First-principles data

Sc2Co4BCSi2 (space group Amm2, No. 38) was studied in MACE-MPA-0 (machine-learned potential), where its modulus of rigidity (Hill average) equals 76.61 GPa, its Hill Young's modulus EH equals 195.2 GPa, its largest normal-mode wavenumber at the simulation cell's Brillouin-zone center equals 478.4 cm⁻¹, its ΔH_mix relative to ScCo2BSi (I4mm) and ScCo2CSi (I4mm) equals -13.16 meV per atom, its Poisson's ratio (Voigt–Reuss–Hill average) equals 0.274 and its polycrystalline longitudinal sound velocity equals 6.506 km/s.
intermetallic TaMo5 (space group C2/m, No. 12) was studied in PET-MAD-S 1.6 (machine-learned potential), where its modulus of rigidity (Hill average) equals 94.54 GPa, its Hill Young's modulus EH equals 240.8 GPa, its Poisson's ratio (Voigt–Reuss–Hill average) equals 0.274, its polycrystalline longitudinal sound velocity equals 5.164 km/s, its shear sound speed (polycrystalline) equals 2.883 km/s and its Debye temperature ΘD from the average sound velocity equals 378.6 K.
Within GGA-PBEsol, ZrSi2C3 (space group Imm2, No. 44) is found to have a modulus of rigidity (Hill average) of 58.14 GPa, a Hill Young's modulus EH of 158.0 GPa, a Poisson's ratio (Voigt–Reuss–Hill average) of 0.359, a polycrystalline longitudinal sound velocity of 7.917 km/s and a shear sound speed (polycrystalline) of 3.713 km/s.
Within LDA, MgHg3S4 (space group P-43m) is found to have a modulus of rigidity (Hill average) of 16.09 GPa, a Hill Young's modulus EH of 44.60 GPa, a C11 of 76.95 GPa, a C12 of 59.54 GPa and a C44 of 24.25 GPa.
intermetallic AgCo2Al3 (space group P4/mmm, No. 123) was studied in PET-OMat-S (machine-learned potential), where its modulus of rigidity (Hill average) equals 64.00 GPa, its Hill Young's modulus EH equals 164.8 GPa, its C11 equals 224.5 GPa, its C12 equals 84.52 GPa, its C13 equals 102.1 GPa and its C33 equals 152.7 GPa.
silver mercury aluminum telluride (AgHg2AlTe4) (space group I-42m, No. 121) was studied in GGA-PBEsol, where its modulus of rigidity (Hill average) equals 15.66 GPa, its Hill Young's modulus EH equals 42.15 GPa, its C11 equals 59.22 GPa, its C12 equals 39.17 GPa, its C13 equals 39.46 GPa and its C33 equals 56.48 GPa.
Within EAM (force field), intermetallic TiPt5 (space group Cmmm, No. 65) is found to have a modulus of rigidity (Hill average) of 52.12 GPa, a Hill Young's modulus EH of 145.8 GPa, a Poisson's ratio (Voigt–Reuss–Hill average) of 0.399, a polycrystalline longitudinal sound velocity of 4.096 km/s, a shear sound speed (polycrystalline) of 1.680 km/s and a Debye temperature ΘD from the average sound velocity of 227.8 K.
Within PET-OMat-S (machine-learned potential), ZrSi5N8 (space group F-43m, No. 216) is found to have a modulus of rigidity (Hill average) of 106.0 GPa, a Hill Young's modulus EH of 281.1 GPa, a largest normal-mode wavenumber at the simulation cell's Brillouin-zone center of 1036 cm⁻¹, a ΔH_mix relative to Si3N4 (Fd-3m) and Zr3N4 (Fd-3m) of 184.3 meV per atom, a Poisson's ratio (Voigt–Reuss–Hill average) of 0.326 and a polycrystalline longitudinal sound velocity of 9.732 km/s.
Within GGA-PBEsol, lutetium bismuth oxide (LuBiO4) (space group C2/c, No. 15) is found to have a modulus of rigidity (Hill average) of 57.58 GPa, a Hill Young's modulus EH of 152.4 GPa, a Poisson's ratio (Voigt–Reuss–Hill average) of 0.323, a polycrystalline longitudinal sound velocity of 4.735 km/s and a shear sound speed (polycrystalline) of 2.421 km/s.
Within EAM (force field), intermetallic W3Pt6Co2Cu (space group Cmmm, No. 65) is found to have a modulus of rigidity (Hill average) of 49.03 GPa, a Hill Young's modulus EH of 135.9 GPa, a largest normal-mode wavenumber at the simulation cell's Brillouin-zone center of 212.7 cm⁻¹, a ΔH_mix relative to WPt2Cu (P4/mmm) and WPt2Co (P4/mmm) of 0.727 meV per atom, a Poisson's ratio (Voigt–Reuss–Hill average) of 0.386 and a polycrystalline longitudinal sound velocity of 3.831 km/s.
Within GGA-PBEsol, K2PtSeS (space group C2/c, No. 15) is found to have a modulus of rigidity (Hill average) of 17.20 GPa, a Hill Young's modulus EH of 44.30 GPa, a largest normal-mode wavenumber at the simulation cell's Brillouin-zone center of 316.3 cm⁻¹, a ΔH_mix relative to K2PtSe2 (Immm) and K2PtS2 (Immm) of 7.335 meV per atom, a Poisson's ratio (Voigt–Reuss–Hill average) of 0.288 and a polycrystalline longitudinal sound velocity of 3.369 km/s.
scandium cobalt iridium boride (Sc2Co5IrB4) (space group Cmmm, No. 65) was studied in PET-OMat-S (machine-learned potential), where its modulus of rigidity (Hill average) equals 113.4 GPa, its Hill Young's modulus EH equals 290.9 GPa, its largest normal-mode wavenumber at the simulation cell's Brillouin-zone center equals 753.2 cm⁻¹, its Poisson's ratio (Voigt–Reuss–Hill average) equals 0.283, its polycrystalline longitudinal sound velocity equals 6.850 km/s and its shear sound speed (polycrystalline) equals 3.770 km/s.
Ba2CN2BrCl (space group Cm, No. 8) was studied in SevenNet-0+D3(BJ) (machine-learned potential), where its modulus of rigidity (Hill average) equals 8.67 GPa, its Hill Young's modulus EH equals 23.89 GPa, its largest normal-mode wavenumber at the simulation cell's Brillouin-zone center equals 2020 cm⁻¹, its ΔH_mix relative to Ba2CN2Br2 (C2/m) and Ba2CN2Cl2 (C2/m) equals 5.339 meV per atom, its Poisson's ratio (Voigt–Reuss–Hill average) equals 0.378 and its polycrystalline longitudinal sound velocity equals 3.342 km/s.
LiBSe2 (space group I-42d, No. 122) was studied in MACE-MPA-0 (machine-learned potential), where its modulus of rigidity (Hill average) equals 26.08 GPa, its Hill Young's modulus EH equals 67.83 GPa, its C11 equals 93.38 GPa, its C12 equals 29.90 GPa, its C13 equals 47.19 GPa and its C33 equals 75.08 GPa.
Rb2NaInICl3 (space group Pm, No. 6) was studied in PET-MAD-S 1.6 (machine-learned potential), where its modulus of rigidity (Hill average) equals 6.49 GPa, its Hill Young's modulus EH equals 16.83 GPa, its largest normal-mode wavenumber at the simulation cell's Brillouin-zone center equals 187.3 cm⁻¹, its Poisson's ratio (Voigt–Reuss–Hill average) equals 0.296, its polycrystalline longitudinal sound velocity equals 2.649 km/s and its shear sound speed (polycrystalline) equals 1.426 km/s.
ordered Mo0.4W0.6C (space group Amm2, No. 38) was studied in MACE-MPA-0 (machine-learned potential), where its modulus of rigidity (Hill average) equals 211.6 GPa, its Hill Young's modulus EH equals 545.9 GPa, its Poisson's ratio (Voigt–Reuss–Hill average) equals 0.290, its polycrystalline longitudinal sound velocity equals 7.422 km/s, its shear sound speed (polycrystalline) equals 4.035 km/s and its Debye temperature ΘD from the average sound velocity equals 616.6 K.
Within SevenNet-l3i5 (machine-learned potential), Rb2Cd2OSe2 (space group C2/m, No. 12) is found to have a modulus of rigidity (Hill average) of 9.95 GPa, a Hill Young's modulus EH of 25.62 GPa, a Poisson's ratio (Voigt–Reuss–Hill average) of 0.287, a polycrystalline longitudinal sound velocity of 2.662 km/s, a shear sound speed (polycrystalline) of 1.455 km/s and a Debye temperature ΘD from the average sound velocity of 157.7 K.
magnesium cadmium platinum oxide (MgCdPtO4) (space group Imma, No. 74) was studied in SevenNet-l3i5 (machine-learned potential), where its modulus of rigidity (Hill average) equals 36.57 GPa, its Hill Young's modulus EH equals 99.94 GPa, its largest normal-mode wavenumber at the simulation cell's Brillouin-zone center equals 597.7 cm⁻¹, its Poisson's ratio (Voigt–Reuss–Hill average) equals 0.366, its polycrystalline longitudinal sound velocity equals 4.839 km/s and its shear sound speed (polycrystalline) equals 2.222 km/s.
Within SevenNet-l3i5 (machine-learned potential), Zr4PdAu (space group Cmmm) is found to have a modulus of rigidity (Hill average) of 23.62 GPa, a Hill Young's modulus EH of 66.26 GPa, a Poisson's ratio (Voigt–Reuss–Hill average) of 0.403, a polycrystalline longitudinal sound velocity of 4.052 km/s, a shear sound speed (polycrystalline) of 1.635 km/s and a Debye temperature ΘD from the average sound velocity of 200.0 K.
potassium indium oxide (KInO2) (space group Pna2_1, No. 33) was studied in GGA-PBEsol, where its modulus of rigidity (Hill average) equals 17.94 GPa, its Hill Young's modulus EH equals 45.75 GPa, its Poisson's ratio (Voigt–Reuss–Hill average) equals 0.275, its polycrystalline longitudinal sound velocity equals 3.635 km/s and its shear sound speed (polycrystalline) equals 2.025 km/s.
Within PET-OMat-S (machine-learned potential), intermetallic Sc3Pt2Au (space group P4/mmm, No. 123) is found to have a modulus of rigidity (Hill average) of 39.15 GPa, a Hill Young's modulus EH of 106.0 GPa, a C11 of 158.1 GPa, a C12 of 106.4 GPa, a C13 of 99.23 GPa and a C33 of 157.7 GPa.
Within r²SCAN, post-perovskite MgGeO3 (space group Cmcm) is found to have a modulus of rigidity (Hill average) of 74.59 GPa, a Hill Young's modulus EH of 198.0 GPa, a Poisson's ratio (Voigt–Reuss–Hill average) of 0.327, a polycrystalline longitudinal sound velocity of 7.405 km/s and a shear sound speed (polycrystalline) of 3.754 km/s. As measured, MgGeO3 (ilmenite structure, R-3) has a longitudinal speed of sound of 7.97 km/s (polycrystal) and a transverse speed of sound of 4.21 km/s (polycrystal).
LaCaNiCu (space group Amm2) was studied in PET-OMat-S (machine-learned potential), where its modulus of rigidity (Hill average) equals 18.53 GPa, its Hill Young's modulus EH equals 49.00 GPa, its Poisson's ratio (Voigt–Reuss–Hill average) equals 0.322, its polycrystalline longitudinal sound velocity equals 3.627 km/s, its shear sound speed (polycrystalline) equals 1.858 km/s and its Debye temperature ΘD from the average sound velocity equals 217.0 K.
Within MACE-MPA-0 (machine-learned potential), intermetallic In3RhGa2 (space group Immm, No. 71) is found to have a modulus of rigidity (Hill average) of 16.51 GPa, a Hill Young's modulus EH of 45.41 GPa, a Poisson's ratio (Voigt–Reuss–Hill average) of 0.375, a polycrystalline longitudinal sound velocity of 3.256 km/s, a shear sound speed (polycrystalline) of 1.454 km/s and a Debye temperature ΘD from the average sound velocity of 177.6 K.